First-principles data

formula & space group & case & functional & remark & result \\
\hline
Sr2AlAsO6 & Fm-3m & ε_[111] = -1%, uniaxial & LDA & - & calculated minimum direct band gap 1.202 eV \\
SrMgSbH & P3m1 & - & HSE & - & calculated minimum direct band gap 2.885 eV; hole effective mass (harmonic mean over directions) 0.421 m_0 \\
GeSi7 & I-42m & +2% isotropic strain within the (001) plane & r²SCAN & - & calculated minimum direct band gap 0.591 eV \\
NaH & P6_3/mmc & - & RS-DDH & - & calculated minimum direct band gap 5.044 eV \\
GaAl3P2Sb2 & R3m & [11-20]–[1-100] shear strain: +1.2% & HSE & - & calculated minimum direct band gap 0.490 eV; strain energy 0.482 meV/atom; shearing stress (τ) 0.521 GPa \\
SiSn & Pmm2 & - & PBEsol+SOC & doubtful: the gap is so narrow that the bands may be crossed or inverted & calculated minimum direct band gap 0.203 eV \\
scheelite SrWO4 & I41/a & - & DD-PBE0 & - & calculated minimum direct band gap 7.288 eV \\
Mg2SeTe & R3m & - & GW (G0W0 from HSE06) & - & calculated minimum direct band gap 3.458 eV \\